Formula, Space group, System, Theory, Remark, Result
OsSi, Pm-3m, -, PBEsol on rescaled r²SCAN geometries, not checked against measurements, ballistic conductance per cross-sectional area of the bulk crystal for [1-10] transport at 300 K 0.470 ×10¹⁵ S/m²
2H-stacked MoS2 (P63/mmc) in which antimony substitutes for 1% of the sulfur atoms (impurity density 3.7×10²⁰ cm⁻³), -, "layered bulk, neutral dopants in a periodic supercell, undoped r2SCAN+rVV10 lattice parameters, without SOC", r²SCAN on r²SCAN+rVV10 geometries, the same calculation in HSE06 missed its lab check, hole optical effective mass along c from the rigid bands of the pristine host at equal carrier density 0.913 m₀; optical effective mass in the plane normal to c of the pure host with the Fermi level rigidly shifted to give the same hole density 0.734 m₀
"Mo(110), with half a layer of O in threefold hollows (2×1)", -, "Cl atom (bonded to Mo; one of 3 alike) of intact adsorbed MoOCl4, coverage 0.89 per nm²", RPBE ΔSCF on r²SCAN+rVV10 geometries, "not checked against measurements; partly dissociated, with a bond stretched by over 18%; at best metastable, as a reacted form is lower", "Cl 2p3/2 BE shift (after adding the work function of the surface without adsorbates, reference: Cl attached to Mo in MoOCl4 vapor) -3.06 eV"
amorphous MgAl2O4, -, "one triplet O2 molecule, at one cell's bottleneck, in a ring of 4 Al, 1 Mg and 5 O atoms, centred 1.93 Å from the nearest atom of the undisturbed glass, closest contact O to Al 2.22 Å, at the transition state", r²SCAN+rVV10, "a learned potential made the glass; bonds of the glass change; the search can miss sites where the gas takes an electron or reacts; for the intact gas, which may also react with the glass; the gas is partly an ion, which semilocal DFT favours; some of the gas's spin passes to the glass; one of the path's saddles is unconfirmed, so the barrier may be too low; a lower path may be missing", net Bader charge on the molecule -0.57 e; on-molecule spin as a fraction of the free-molecule spin (S/S_free) 0.75; separation of the bonded atoms in the molecule 1.294 Å; largest shift in position of a host atom 1.77 Å; strain energy E_strain of the host glass 2.70 eV; host distortion energy retained after the gas is removed 1.78 eV
N on O's site near the interface of amorphous Al2O3 on amorphous InGa3Zn2O8, -, "1.2 Å into the amorphous Al2O3 from interface 1, at a site bonded to 2 Al + 1 Ga", HISS, one site in one model; a metastable level in HSE06; includes a wider rearrangement of the stack; not converged with the cell's size; an unsure charge correction; the same calculation in HSE06 missed its lab check, "E_t − E_v (+4/+3), a-InGa3Zn2O8 2.21 eV"
amorphous Ga-Zn oxide (Ga:Zn = 5:1), -, "Ga atom (bonded to 4 O at 1.75 to 1.91 Å), defect-free, quenched sample 5", LAK on r²SCAN geometries, such values missed their lab check; a learned potential made the glass, nuclear quadrupole coupling constant C_Q of ⁷¹Ga -24.4 MHz
gaseous SbCl2(OiPr), -, name: dichloro(isopropoxo)antimony, r²SCAN-D4//ωB97X-D3(BJ), not checked against measurements; the ion is at best metastable, adiabatic ionization potential 9.24 eV
low-quartz SiO2 (0001) surface capped with F at 9.7 atoms per nm², -, "etch step (*O)2SiF2 + HF(g) + NH3(g) → (*O)SiF3 + *OH + NH3(g) (HF breaking the Si-O back bond, with NH3 as the proton's relay), 1.44 nm² surface cell", rev-vdW-DF2//r²SCAN+rVV10, r2SCAN+rVV10 missed its lab check on barriers; a barrierless path may exist; a higher saddle may lie on the way; the saddle covers only a later part of the step; the saddle covers only part of the step, activation energy of the reverse reaction starting from the adsorbed products 0.06 eV
amorphous In-Ga-Zn-O (In:Ga:Zn = 4:1:1), -, "In atom (neighbours O at 2.16, 2.22, 2.27, 2.32 and 2.49 Å; H at 1.78 Å; nearest metal Zn at 3.15 Å; 1.78 Å from the defect) at two interstitial H from a split H2 (charge 0; as one H on metal and a hydroxyl; the metals nearest to either H are In at 1.8 Å, In at 2.6 Å, In at 2.6 Å, In at 2.6 Å and In at 2.7 Å)", LAK ΔSCF on r²SCAN geometries, not checked against measurements; a learned potential made the glass, indium 3d core-level binding energy minus its mean value in the film without defects 0.09 eV
the reaction AlF* + H* → Al* + HF* on Al/Ru-terminated RuAl(110), -, -, r²SCAN+rVV10//rev-vdW-DF2, the same calculation in rev-vdW-DF2 missed its lab check; the slab's lower magnetic state isn't used, activation energy relative to the separately adsorbed reactants 2.53 eV
otherwise hydrogen-terminated Ge(001) 2x1 surface, -, "reaction F* + H* → HF(g) (recombinative desorption) at facing atoms of two dimer rows (Ge-F and Sn-H), 2.56 nm² surface cell", r²SCAN+rVV10, -, TS distance between the F and H atoms that become bonded 1.24 Å; TS bond length of the Sn–H bond that is cleaved 2.05 Å; TS bond length of the Ge–F bond that is cleaved 2.06 Å; lower bound on the magnitude of the imaginary frequency at the transition state 1096 cm-1
"fluorinated α-Al2O3(0001), with 10.2 F per nm²", -, "top Al atom (originally bonded to 3 F and 3 O) carrying 1 acnac (the surface has 1 F fewer; acnac = 4-iminopent-2-en-2-olate), in a rebuilt form of the surface, 1.37 nm² cell", r²SCAN+rVV10, "the surface has many rebuilt forms, and lower ones may exist", "Bader atomic charge of Al 2.61 e; Q_Bader(ligands, total) -0.80 e; Δz of the Al atom (positive outward) 0.00 Å; shortest aluminum–surface bond length 1.75 Å; number of surface bonds retained by the Al atom 5"
a-Zn2SiO4, -, "reaction Si-O + H2 → Si-H + H-O of one molecule with one Si-O bond, for one 1.62 Å Si–O bond chosen for a low-energy transition state, attacked Si bonded to 4 O, leaving O bonded to 1 Si and 2 Zn at 120° and 141° to that bond", r²SCAN+rVV10, a learned potential made the glass; other bonds change too; reducing the cations instead may be far more favourable; the attacked bond doesn't fully break, reaction-energy zero-point correction ΔZPE (free gas and pristine glass as reference) 0.24 eV
amorphous In-Ga-Zn-O (In:Ga:Zn = 1:4:1), -, "Ga atom (bonded to 5 O; 3.84 Å from the defect) at an O vacancy (charge 0; the missing O was bonded to 1 Ga and 2 Zn; nearest metals Zn at 1.5 Å, Ga at 1.7 Å, Zn at 1.9 Å, Ga at 3.2 Å and In at 3.6 Å)", LAK on r²SCAN geometries, such values missed their lab check; a learned potential made the glass; includes a lasting rearrangement of the glass, nuclear quadrupole coupling constant C_Q of ⁷¹Ga -10.8 MHz
one H trapped in an O vacancy in amorphous SnO2, -, average over 3 sites with 2 Sn around the site, HSE06, "a learned potential made the glass; not checked against measurements; the RPA puts such levels lower in energy; some of its traps are shallow in r2SCAN, and may ionise in a larger cell; at some sites another trap is over 1 eV lower", E_CBM - E(+/−) -0.74 eV
amorphous HfO2 on amorphous InGa3Zn2O8, -, Hf atom (bonded to 5 O at 1.99 to 2.15 Å; 2.0 Å from the defect's centre; 0.6 Å into the amorphous HfO2 from the interface) at an O vacancy (charge 0; 2.0 Å into the amorphous HfO2 from the interface) in a stack, r²SCAN ΔSCF on HSE06 geometries, atoms' shifts narrowly missed their lab check; one small model of the interface; this charge may be bound only by the small cell; the frozen core made Hf's shifts 21% too large in test molecules, Hf 4f core-level shift relative to the same atom in the defect-free structure -0.74 eV